{"compound": "IrRuSi4Ti4", "space_group": "C2/m", "method": "r2SCAN", "mean Ir–neighbor distance (4 nearest neighbors) [Å]": 2.355, "mean Ru–neighbor distance (4 nearest neighbors) [Å]": 2.336}